Computed values

1. solute Ag atom at the [11̄0] symmetric tilt CSL boundary Σ27(115) in fcc Cu, solute at its minimum-energy site, area per solute 1.00 nm²: r2SCAN meta-GGA shortest Ag-Cu distance from the solute 2.58 Å, Bader charge of the Ag solute -0.12 e, Voronoi volume of the Ag solute 13.5 Å³
2. Ag solute at the CSL-matched Cu(111)‖Ti(0001) interface, minimum-energy site, one solute / 0.66 nm², 4:3 surface supercell match, θ = 30°, Ti strains -0.6% and -0.6%: r2SCAN meta-GGA (remark: an idealized interface, with no sites tried inside the Ti) shortest Ag-Cu distance from the solute 2.50 Å, shortest Ag-Ti distance from the solute 2.58 Å, Hirshfeld magnetic moment of the Ag solute 0.00 μB, Voronoi volume of the Ag solute 13.5 Å³
3. Ag at the coincidence boundary between Cu (001) and TiN (001), most stable solute position, Γ = 1/0.83 atoms/nm², 13:9 interface supercell, twisted by 33.7°, TiN lattice strained 1.5% and 1.5%: r2SCAN meta-GGA (remark: an idealized interface, with no sites tried inside the TiN) shortest Ag-Cu distance from the solute 2.57 Å, Bader charge of the Ag solute -0.08 e, Voronoi volume of the Ag solute 14.2 Å³
4. silver at the coincidence-lattice interface between Cu(111) and the N-terminated (0001̄) face of wurtzite-structure AlN, most stable solute position, Γ = 1/0.72 atoms/nm², 13:9 interface supercell, twisted by 13.9°, AlN lattice strained -2.2% and -2.2%: r2SCAN meta-GGA (remark: an idealized interface, with no sites tried inside the AlN) shortest Ag-Cu distance from the solute 2.62 Å, Bader charge of the Ag solute -0.02 e, Hirshfeld magnetic moment of the Ag solute 0.00 μB, Voronoi volume of the Ag solute 16.1 Å³